## In3SnBr5 [No. 2]
r2SCAN+rVV10 results
net magnetization: 0.00 μ_B/atom

## GaSb, doped with 10^18.3 cm⁻³ Be, grown at 400 °C with anion share 1 and 10^−1 bar of hydrogen, annealed at 400 °C
VASP (PBEsol with hybrid band edges) results
decimal logarithm of the hole number density per cubic centimetre: 18.30
acceptor transition level relative to the VBM: 0.0101 eV
log₁₀ of the charge carried by compensating defects in e per cm³: 13.25
μ − μ_sat: -0.394 eV